Computed values

Zr8O3N6 in R-3m, (0001) surface | DFT (r2SCAN) | work function Φ: 4.4 eV
MnRhGe in Pnma, (201) surface | DFT (r2SCAN) | work function Φ: 4.4 eV
Ti2BN in P6_3/mmc, (10-18)-oriented surface | DFT (r2SCAN) | work function Φ: 3.6 eV
Sc3NiPt2 in P-3m1, (10-13)-oriented surface, spin-paired calculation | DFT (r2SCAN) | work function Φ: 3.5 eV
Hf2In in P63/mmc, (10-11) surface | DFT (r2SCAN) | work function Φ: 4.0 eV
CsScReIr4Ge2 in P4/mmm, (112)-oriented surface | DFT (r2SCAN) | work function Φ: 3.6 eV
Zr3Si2 in P4/mbm, (310)-oriented surface | DFT (r2SCAN) | work function Φ: 3.8 eV
YHf2WRe5 in C2221, (100) surface | DFT (r2SCAN) | work function Φ: 4.0 eV